{"compound": "beta-Si3N4", "space_group": "P63/m", "system": "N on Si's site, net spin 0 μB at charge +1 and 1 μB at charge 0", "method": "DD-r²SCAN", "charge-state transition level (0/+) referenced to the VBM [eV]": 1.51, "charge-state transition level (0/+) under the CBM [eV]": 5.44}
{"compound": "surface step RhHCl2* + H* → RhCl2* + H2* on the Al/Rh-terminated (110) face of RhAl", "method": "rev-vdW-DF2", "Rh-H separation at the saddle point for the dissociating bond [Å]": 2.14, "forming H–H bond length in the transition state [Å]": 1.07, "ν‡ (magnitude of the imaginary frequency, fixed slab) [cm⁻¹]": 440, "total net Bader charge of the adsorbed species in the TS geometry [e]": -1.53, "ZPVE correction to the forward barrier height [eV]": -0.05}
{"compound": "baddeleyite-type HfO2", "system": "Si_Hf-N_i, charge +3, C1 symmetry, atom: the defect's N, with 3 O, 1 Si and 1 Hf as neighbours", "method": "r2SCAN", "largest principal self-force constant with all other atoms frozen [eV/Å²]": 52.8, "second-largest eigenvalue of the single-atom Hessian (all other atoms frozen) [eV/Å²]": 30.3, "on-site IFC (softest axis, other atoms fixed) [eV/Å²]": 25.2}
{"compound": "a-Al2O3 (7.2 OH/nm²)", "system": "MoO2Cl2 adsorbed on a full inhibitor layer of acetylacetone (enol) (bound by Hacac + OH* → C5H7O2* + H2O; 3.6 per nm²), cell footprint 1.11 nm²", "method": "HSE06-D3(BJ)//r²SCAN+rVV10", "remark": "not checked against measurements; one patch of a glass that a learned potential made; the slab has a lower form", "molecular adsorption energy (negative if bound) [eV]": -0.46}
{"compound": "AlN(10-10) surface terminated by one NH2 per top-layer Al and one H per top-layer N", "system": "reaction N-H* + SiH2Cl2 → N-SiH2Cl* + HCl (first ligand exchange), cell cross-section 0.93 nm² parallel to the surface", "method": "transition-state theory on ωB97M-V//r²SCAN+rVV10", "remark": "r2SCAN+rVV10 missed its lab check on barriers; a barrierless path may exist; a higher saddle may lie on the way; the saddle may be that of another motion", "log k (base 10, s⁻¹) referenced to the adsorbed state, T = 300 °C": 2.9, "log k (base 10, s⁻¹) referenced to the adsorbed state, T = 400 °C": 4.6}
{"compound": "gaseous YH2(NH2)⁻", "system": "doublet, anion of: amidodihydridoyttrium", "method": "ωB97X-D3(BJ)", "Hirshfeld charge on Y [e]": -0.03, "q_Hirshfeld of each terminal H on the central Y [e]": -0.31, "Hirshfeld fragment charge of the amide (NH2) ligand [e]": -0.35, "integrated spin density on the Y atom (Hirshfeld partitioning)": 0.95, "Hirshfeld atomic spin population of each lone hydrogen atom on the central yttrium": 0.01, "spin population of the amido fragment from Hirshfeld analysis": 0.02}
{"compound": "a-SiO2 (4.1 OH/nm²)", "system": "reaction O-H* + Ta(NMe2)5 → O-Ta(NMe2)4* + HNMe2 (Ta(NMe2)5 = pentakis(dimethylamido)tantalum), at a gas pressure of 10 Pa, in a 1.45 nm² simulation cell", "method": "transition-state theory on optB88-vdW//r²SCAN+rVV10", "remark": "r2SCAN+rVV10 missed its lab check on sticking probabilities; a lower path may exist; one patch of a glass that a learned potential made; the slab has a lower form", "log₁₀ of the net reaction rate per surface site (s⁻¹) at 150 °C, side reactions ignored": 4.1, "log₁₀ of the net reaction rate per surface site (s⁻¹) at 250 °C, side reactions ignored": 4.1, "log₁₀ of the net reaction rate per surface site (s⁻¹) at 350 °C, side reactions ignored": 4.0, "log₁₀ of the net reaction rate per surface site (s⁻¹) at 450 °C, side reactions ignored": 4.0}
{"compound": "4H-SiC", "space_group": "P63mc", "system": "F_C-N_C, 4H polytype, charge -1, spin 1/2, on the hexagonal site of C and the quasi-cubic site of C, about C1 symmetry", "method": "HSE06", "total spin-up minus spin-down population of the C atoms [electrons]": 0.27, "total spin-up minus spin-down population of the F atoms [electrons]": 0.03, "total spin-up minus spin-down population of the N atoms [electrons]": 0.00, "total spin-up minus spin-down population of the Si atoms [electrons]": 0.70}